Simulation summary

Crystal  Space group  Case  lab value  Functional  Calculated max. energy gap near EF [eV]  Calculated highest occupied to lowest unoccupied eigenvalue gap [eV]
C  Fd-3m  neutral C vacancy, 32-atom cell  undoped C (diamond, Fd-3m): band gap 5.47 eV (300 K)  PBEsol  1.861  0.000